Computed values

vdW-DF2 run on Pb3SnMgTe5 (lead tin magnesium telluride) in R3m, No. 160, uniaxial strain ε = -3% along [11-20] finished: hole conductivity effective mass (directional harmonic mean) = 0.246 mₑ